DFT results

- Ca2Mg4Pd3Pt [Amm2, orthorhombic]: PBEsol longitudinal acoustic velocity (polycrystalline average) 4.231 km s⁻¹, transverse wave speed cT in a polycrystalline solid 2.060 km s⁻¹, elastic-constant Debye temperature TD 252.1 K
- Mo6AgNi [Pm-3, cubic]: MACE-MPA-0 (machine-learned potential) longitudinal acoustic velocity (polycrystalline average) 6.237 km s⁻¹, transverse wave speed cT in a polycrystalline solid 2.848 km s⁻¹, elastic-constant Debye temperature TD 384.3 K
- BeInAlSe2S2 [C2]: PBEsol longitudinal acoustic velocity (polycrystalline average) 4.567 km s⁻¹, transverse wave speed cT in a polycrystalline solid 2.589 km s⁻¹, elastic-constant Debye temperature TD 305.8 K
- MnFeNi10 [C2/m]: PBEsol longitudinal acoustic velocity (polycrystalline average) 6.361 km s⁻¹, transverse wave speed cT in a polycrystalline solid 3.477 km s⁻¹, elastic-constant Debye temperature TD 525.6 K
- VMn2 [C2/m, monoclinic]: PBEsol longitudinal acoustic velocity (polycrystalline average) 7.380 km s⁻¹, transverse wave speed cT in a polycrystalline solid 3.965 km s⁻¹, elastic-constant Debye temperature TD 591.2 K
- MgCd3S3Se [Cm]: PBEsol longitudinal acoustic velocity (polycrystalline average) 4.214 km s⁻¹, transverse wave speed cT in a polycrystalline solid 1.924 km s⁻¹, elastic-constant Debye temperature TD 220.8 K
- InNiSb [F-43m, cubic]: PET-OMAD-S (machine-learned potential) longitudinal acoustic velocity (polycrystalline average) 3.935 km s⁻¹, transverse wave speed cT in a polycrystalline solid 1.862 km s⁻¹, elastic-constant Debye temperature TD 230.4 K
- Ti2NbAl9 [Fmmm]: PBEsol longitudinal acoustic velocity (polycrystalline average) 8.114 km s⁻¹, transverse wave speed cT in a polycrystalline solid 5.104 km s⁻¹, elastic-constant Debye temperature TD 669.5 K